{"formula": "CdSn4Te5(110)", "sg": "I4", "case": "20.9 Å film", "xc": "HSE12s", "remark": "doubtful: this k-mesh is coarse for a metal", "ionization energy [eV]": 4.48}
{"formula": "Ga4Se3Te3", "sg": "Cm", "xc": "PBEsol", "shear modulus (Hill average) [GPa]": 17.85, "Young's modulus (Hill average) [GPa]": 44.11, "Poisson's ratio (Hill average)": 0.236, "longitudinal speed of sound in a polycrystal [km/s]": 3.102, "transverse speed of sound in a polycrystal [km/s]": 1.824}
{"formula": "pyrochlore Lu2Ti2O7", "case": "Ga substitutional on Ti (Ga_Ti), 1 in 8", "xc": "r²SCAN", "lattice constant a [Å]": 9.995, "mean distance from the doped site to its 6 nearest neighbours [Å]": 1.969, "change in volume per atom [%]": -0.139}
{"formula": "Fe6CSi2", "sg": "P-62m", "case": "As substitutional on Si (As_Si), 1 in 6", "xc": "PBEsol", "density of states within about 0.4 eV of the Fermi level [states/eV per atom]": 0.838, "spin polarisation near the Fermi level [%]": -54.45, "net spin moment of the cell [μB]": 33.64, "largest spin moment on one atom [μB]": 2.103}
{"formula": "K2TlAsCl6", "sg": "R3", "case": "Sr substitutional on K (Sr_K) (site 1 of 2), 1 in 6", "xc": "r²SCAN", "mean distance from the doped site to its 6 nearest neighbours [Å]": 2.918, "change in volume per atom [%]": 0.121}
{"formula": "Ga5As4Sb", "sg": "I-4", "case": "neutral interstitial As (As_i), 40-atom cell", "xc": "r²SCAN", "calculated widest gap near the Fermi level [eV]": 0.206, "calculated gap between filled and empty levels [eV]": 0.206}
{"formula": "Mn3Pt2Ni5(110)", "sg": "Pmmm", "case": "6.3 Å film", "xc": "PBEsol", "density of states within about 0.2 eV of the Fermi level [states/eV per atom]": 1.334, "spin polarisation near the Fermi level [%]": -8.93, "largest spin moment on one atom [μB]": 3.685}
{"formula": "Cd5HgTe6", "sg": "P31m", "xc": "r²SCAN", "hole mass (harmonic mean over directions) [m_e]": 0.200, "energy of mixing from HgTe and CdTe in the P63mc structure [meV/atom]": 2.236}
{"formula": "SrCu3O4", "sg": "Cmmm", "xc": "r²SCAN", "density of states within about 0.4 eV of the Fermi level [states/eV per atom]": 0.043, "spin polarisation near the Fermi level [%]": 44.76, "largest spin moment on one atom [μB]": 0.573}
{"formula": "CsRb3Cu2As2", "sg": "Pm", "case": "neutral Cs-on-Rb antisite (next to 4 As, 2 Cs, 4 Cu and 4 Rb), 32-atom cell, from the pure elements", "xc": "r2SCAN+D4", "defect formation energy [eV]": -0.07}
{"formula": "Cd2Zn3SSe4(100)", "sg": "C2", "case": "13.7 Å film", "xc": "PBEsol", "electron affinity [eV]": 4.55}
{"formula": "Ti2PdCu2Zn2", "sg": "R-3m", "case": "(10-11) surface, 7.2 Å film", "xc": "PBEsol", "work function [eV]": 3.89}
{"formula": "MnBiS2Br", "sg": "C2/m", "case": "(100) surface, 12.5 Å film", "xc": "LDA", "remark": "not the ground state", "electron affinity [eV]": 4.16}
{"formula": "LaSc2NO2(11-20)", "sg": "P-3m1", "case": "6.4 Å film", "xc": "r²SCAN", "work function [eV]": 2.61}
{"formula": "Ba4Zn4N", "sg": "I4/mmm", "xc": "OFR2", "density of states within about 0.4 eV of the Fermi level [states/eV per atom]": 0.726}
{"formula": "SrBiO2Br(010)", "sg": "P2_1/m", "case": "6.4 Å film", "xc": "PBEsol+D3(BJ)", "remark": "doubtful: the cell's symmetry or starting geometry may have kept it from a lower structure", "ionization energy [eV]": 5.27}
{"formula": "In3GaP3As", "sg": "P3m1", "xc": "MS0", "calculated widest gap near the Fermi level [eV]": 0.446, "calculated gap between filled and empty levels [eV]": 0.446}
{"formula": "NbPd6Zn", "sg": "P4/mmm", "case": "neutral Nb monovacancy (V_Nb), 32-atom cell", "xc": "PBEsol+DMFT", "largest lasting moment of a d shell in the paramagnet [μB]": 0.072, "largest instantaneous moment of a d shell [μB]": 1.747}
{"formula": "Ge3Si2", "sg": "I4_1/amd", "xc": "HSEsol", "calculated widest gap near the Fermi level [eV]": 0.873, "calculated gap between filled and empty levels [eV]": 0.873, "observed": "Si0.4Ge0.6 (alloy, amorphous): optical gap = 1.41 eV (film, hydrogenated alloy)"}
{"formula": "NiCu3", "sg": "I4/mmm", "case": "(100) surface, 8.9 Å film", "xc": "r2SCAN-L", "density of states within about 0.2 eV of the Fermi level [states/eV per atom]": 0.483}
{"formula": "Na2Li2CaBi2(11-20)", "sg": "R-3m", "case": "7.4 Å film", "xc": "PBEsol", "electron affinity [eV]": 3.35}
{"formula": "La2Pt4AgGa3", "sg": "P-4m2", "xc": "HISS", "density of states within about 0.4 eV of the Fermi level [states/eV per atom]": 0.372}
{"formula": "L12 MnNi3(311)", "sg": "Pm-3m", "case": "5.3 Å film", "xc": "PET-OMat-S (machine-learned potential)", "surface energy [J/m2]": 2.46}
{"formula": "Sr4Fe3IrSi4", "sg": "P-4m2", "case": "neutral Si vacancy (next to 4 Fe), 24-atom cell, from the pure elements", "xc": "LDA", "remark": "doubtful: it includes the strain energy of another functional's geometry", "defect formation energy [eV]": 3.97}
{"formula": "Mn6GeGa", "sg": "Amm2", "xc": "optB88-vdW", "remark": "doubtful: it includes the strain energy of another functional's geometry", "energy of formation [eV/atom]": -0.01}
{"formula": "BSe", "sg": "R3m", "case": "2D sheet, 4 layers", "xc": "rVV10", "hole mass (harmonic mean over directions) [m_e]": 6.417}
{"formula": "Ga4Al3As7", "sg": "R3", "case": "neutral Ga vacancy (site 1 of 2), 56-atom cell", "xc": "HSE06", "calculated widest gap near the Fermi level [eV]": 1.690, "calculated gap between filled and empty levels [eV]": 0.000}
{"formula": "Ti3VO8", "sg": "P2/m", "case": "S substitutional on O (S_O) (site 4 of 4), 1 in 32", "xc": "r²SCAN", "calculated widest gap near the Fermi level [eV]": 0.630, "calculated gap between filled and empty levels [eV]": 0.630}
{"formula": "UN2", "sg": "Fm-3m", "case": "O substituting for N, 1 in 32", "xc": "r²SCAN", "remark": "doubtful", "net spin moment of the cell [μB]": 0.999}
{"formula": "Hf4O", "sg": "R-3", "xc": "r²SCAN", "lattice constant a [Å]": 5.564, "lattice constant c [Å]": 30.55}
{"formula": "NiHfAs2", "sg": "Pnma", "xc": "PBEsol", "density of states within about 0.4 eV of the Fermi level [states/eV per atom]": 0.491, "shear modulus (Hill average) [GPa]": 61.42, "Young's modulus (Hill average) [GPa]": 159.5, "Poisson's ratio (Hill average)": 0.298, "longitudinal speed of sound in a polycrystal [km/s]": 4.635, "transverse speed of sound in a polycrystal [km/s]": 2.484}
{"formula": "YScSe2", "sg": "P4/mmm", "case": "neutral Sc-on-Se antisite (next to 4 Sc and 2 Y), 32-atom cell", "xc": "LDA", "density of states within about 0.4 eV of the Fermi level [states/eV per atom]": 0.655}